Calculated properties

iron vanadium oxide FeV2O4 (space group I4_1/a) / GW (G0W0 from HSE06) / calculated bandgap 2.2 eV
Tl5PuSe4 (space group C2/m) / DFT-HSE06 / calculated bandgap 0.7 eV
sodium copper plutonium selenide Na2Cu2PuSe4 (space group C2/m) / DFT-HSE06 / calculated bandgap 0.3 eV
calcium manganese chloride Ca5MnCl12 (space group C2/m) / DFT-HSE06 / calculated bandgap 5.7 eV
Tm2GeI2 (space group R-3m) / DFT-HSE06 (remark: 4f levels left out) / calculated bandgap 0.5 eV
RbMnAlTe3 (space group Cmcm) / DFT-HSE06 / calculated bandgap 1.3 eV
lithium barium neptunium oxide Li2Ba3NpO6 (space group C2/m) / DFT-HSE06 / calculated bandgap 0.1 eV
LaZnAsSe (space group R-3m) / r2SCAN+rVV10 / calculated bandgap 0.5 eV